Simulation summary

According to LDA, the (11-20) surface of TiNiSi4 (R-3m) (7.3 Å film) has a surface energy of 1.8 J/m2.
At the PBEsol level, the (001) surface of MgGeO2 (Pnma, no. 62) (10.1 Å thick layer) shows a surface energy of 0.5 J/m2.
At the LDA level, the (100) surface of ZrHfAs4 (Pmn21, no. 31) (5.5 Å thick layer) shows a surface energy of 1.6 J/m2.
At the PBE level, the (0001) surface of MoW3 (R-3m, no. 166) (3.7 Å thick layer) shows a surface energy of 3.4 J/m2.
According to PET-OMat-S (machine-learned potential), the (10-11) surface of PdRh (R-3m, no. 166) (4.7 Å thick layer) has a surface energy of 1.7 J/m2.
At the MACE-MPA-0 (machine-learned potential) level, the (100) surface of HfZrO4 (Pmmn) (5.4 Å film) shows a surface energy of 1.6 J/m2.
According to PBE, the (100) surface of Ge4S3Se5 (C2, no. 5) (5.1 Å thick layer) has a surface energy of 0.1 J/m2.
At the LDA level, the (110) surface of cubic SrF2 (Fm-3m, no. 225) (16.3 Å thick layer) (remark: doubtful: it includes the strain energy of another functional's geometry) shows a surface energy of 0.7 J/m2. When SrF2 (fluorite, Fm-3m) is measured, the surface energy is 0.42 J/m² (controlled cleavage).
At the SevenNet-0 (machine-learned potential) level, the (10-10) surface of SrNaP (P-62m, no. 189) (6.7 Å thick layer) shows a surface energy of 0.6 J/m2.
According to MACE-MPA-0 (machine-learned potential), the (010) surface of NiSi (Pmmn, no. 59) (4.9 Å thick layer) (remark: doubtful) has a surface energy of 1.7 J/m2.
At the PET-OMAD-S (machine-learned potential) level, the (11-20) surface of WTaN2 (P3m1, no. 156) (4.5 Å thick layer) shows a surface energy of 1.5 J/m2.
According to PBEsol, the (10-10) surface of BiIn2Te3 (P-3m1, no. 164) (3.8 Å thick layer) has a surface energy of 0.4 J/m2.
At the PET-OMat-S (machine-learned potential) level, the (010) surface of monoclinic HfO2 (P21/c, no. 14) (7.7 Å thick layer) shows a surface energy of 2.5 J/m2.
According to PBE, the (100) surface of MgSr2B2O6 (C2/m, no. 12) (12.0 Å thick layer) has a surface energy of 0.9 J/m2.
At the MEAM (force field) level, the (001) surface of Al2Ni (Immm, no. 71) (8.0 Å thick layer) shows a surface energy of 1.1 J/m2.
At the PBEsol level, the (001) surface of FeKCl3 (Pnma, no. 62) (14.2 Å thick layer) shows a surface energy of 0.2 J/m2.